formula & space group & method & result \\
\hline
Ta$_8$N & P4$_2$/mnm & r2SCAN & V$_{zz}$(N) -3.24 ×10²¹ V/m²; N-site field-gradient asymmetry parameter 0.26; absolute value of eQV_zz/h at the nitrogen nucleus 1.60 MHz; highest nuclear quadrupole resonance frequency of nitrogen 1.31 MHz \\
Mg$_2$GaSi & P2$_1$/m & r2SCAN & Ga-4s N(E$_F$) per eV per Ga atom 0.045; Ga-4p N(E$_F$) per eV per Ga atom 0.29; Si-3p N(E$_F$) per eV per Si atom 0.26 \\